{"compound": "NiCp2 adsorbed on bare TiN(100)", "system": "coverage 0.86 per nm², reacted: split into NiC5H5 (on N) and C5H5 (on Ti), 5 Ni-C bonds opened", "method": "rev-vdW-DF2", "remark": "the same calculation in r2SCAN+rVV10 missed its lab check; other products may be lower", "ΔE_ads, reactive, from the gas phase (exothermic < 0) [eV]": -2.35}
{"compound": "amorphous gallium zinc oxide (Ga:Zn = 1:5 in atomic ratio) with interstitial hydrogen", "system": "realization no. 5 of the 150-atom cell, electron chemical potential at the CBM, atomic reference ½H2", "method": "HISS", "remark": "a learned potential made the glass; the activation energy is too high, to judge by measurements", "combined formation (lowest) and long-range migration energy, E_f + Eb, in the +1 charge state [eV]": 0.89}
{"compound": "low-density amorphous InGaZnO4 (5.24 g/cm³)", "system": "O atom (neighbours Ga at 1.89 Å (which has 4 O), Ga at 1.94 Å (4 O), Zn at 2.03 Å (4 O), Zn at 2.10 Å (5 O)), quenched, defect-free, sample ID 2, 1 eV broadening applied, energy calibrant: measured ZnO peak", "method": "r2SCAN with half a core hole", "remark": "not checked against measurements; a learned potential made the glass", "O K-edge XAS peak cross-section (1st of 2 peaks) [Mb]": 1.54, "O K-edge XANES peak height (absolute cross section, 2nd of 2 peaks) [Mb]": 0.52}
{"compound": "amorphous In-Ga-Zn oxide (In:Ga:Zn = 10:1:1)", "system": "O atom (bonded to 2 In, 1 Ga and 1 Zn at 1.83 to 2.22 Å), defect-free, quenched sample 2", "method": "LAK on r2SCAN geometries", "remark": "such values missed their lab check; a learned potential made the glass; the sign means little, as η is near 1", "¹⁷O quadrupole coupling constant (C_Q) [MHz]": -1.85}
{"compound": "amorphous SiO2 with 4.1 Si-CH3 per nm²", "system": "C atom (in a molecule with no bond to the surface; bonded to 3 F and C; one of 2 alike) of intact adsorbed hexafluoroacetylacetone (enol), coverage 0.69 per nm²", "method": "HSE06 ΔSCF on r2SCAN+rVV10 geometries", "remark": "its lab check passed, but had no case like this; one small patch, and a learned potential made the glass; at best metastable, as a reacted form is lower", "C 1s core-electron binding energy (CEBE) from the adsorbate-free substrate's vacuum level on a scale anchored to one measured line [eV]": 297.88}
{"compound": "gaseous Ni(acac)2", "system": "acac: acetylacetonato", "method": "PBE0-D3(BJ)", "remark": "a ground state's spin is unsure", "ET − ES [kJ mol⁻¹]": 0.8}
{"compound": "the reaction Cu(acac)2* → Cu(CH3C(O)CHC(CH2)O)(acac)* + H* on Al-terminated θ-CuAl2(001) precovered with 1.6 acac per nm²", "system": "1.83 nm² cell, acac: acetylacetonate", "method": "RPBE//rev-vdW-DF2", "remark": "the surface itself rearranges; the layer rearranges into a higher form than its reference, and a lower one may exist; it may split as it lands", "barrier height from the adsorbed reactant to the transition state [eV]": 1.38}
{"compound": "the gas-phase dissociative electron attachment e⁻ + As(SiH3) → As⁻ + SiH3", "method": "r2SCAN-D4//ωB97X-D3(BJ)", "remark": "not checked against measurements", "thermodynamic energy threshold E_thr at 0 K [eV]": 1.59}
{"compound": "perovskite BaTiO3 with 5 Ca for Ba in 8 formula units", "system": "one quasi-random cell, stress-free, space group Pmm2, pseudocubic axes a ≤ b ≤ c", "method": "LDA", "remark": "not checked against measurements; the perovskite cell's tilts and polarity may come from its cation order; the cell is polar, so this may be a frozen ferroelectric's response; includes local shifts around the defects", "ionic polarisation using formal charges [μC/cm²]": 30.7}
{"compound": "W(110) with adsorbed CH3CH2OH", "method": "rev-vdW-DF2", "remark": "this method missed its lab check on binding energies", "free energy of adsorption with harmonic vibrational contributions at 200 °C and 10 Pa [eV]": 0.24, "free energy of adsorption with harmonic vibrational contributions at 300 °C and 10 Pa [eV]": 0.48, "free energy of adsorption with harmonic vibrational contributions at 400 °C and 10 Pa [eV]": 0.72}
{"compound": "zinc-blende BAs", "system": "H substitutional on As (HAs), q = -1, S = 1/2, H relaxed off-site, no electron-phonon scattering, defect density 1e20 cm⁻³", "method": "r2SCAN + T-matrix and Boltzmann transport", "remark": "this method missed its lab check on dopants that give free carriers; leaves out scattering by the defect's spin or reorientation", "lattice thermal conductivity at 300 K with defect scattering from the mass difference only [W/m·K]": 215, "κL (300 K, defect IFC perturbation only) [W/m·K]": 98.3}
{"compound": "4H-SiC", "system": "B–vacancy defect pair (BSi–VC), 4H polytype, charge -1, on the C site with 4 Si at 1.88 to 1.90 Å and the Si site with 4 C at 1.88 to 1.89 Å, atom: C with 1 B at 1.63 Å and 3 Si at 1.90 to 1.92 Å, 1.6 Å from the defect", "method": "r²SCAN", "remark": "the vacancy's electrons may be shared out unevenly", "ground-state Bader charge of C [e]": -2.62, "C Bader charge variation ΔQ with respect to the perfect lattice [e]": 0.11}